r²SCAN+rVV10 gives a free-standing (100) slab of monoclinic (P21/c) Hf0.5Zr0.5O2 with 6 cation layers (Hf and Zr in alternate planes, in-plane lattice relaxed, with areas as cut, bare) (remark: not checked against measurements) a mean bond length of O bound to 2 cations (at the surface) of 1.97 Å, a mean Bader charge of O bound to 2 cations (at the surface) of -1.21 e, a mean bond length of O bound to 4 cations (at the surface) of 2.24 Å and a mean Bader charge of O bound to 4 cations (at the surface) of -1.38 e. r²SCAN+rVV10 gives a free-standing (010) film of 6 cation layers cut from polar orthorhombic (Pca21) HfO2 (polar axis c, bare) (remark: not checked against measurements) a mean bond length of O bound to 2 cations (at the surface) of 1.98 Å, a mean Bader charge of O bound to 2 cations (at the surface) of -1.23 e, a mean bond length of O bound to 4 cations (at the surface) of 2.21 Å and a mean Bader charge of O bound to 4 cations (at the surface) of -1.36 e.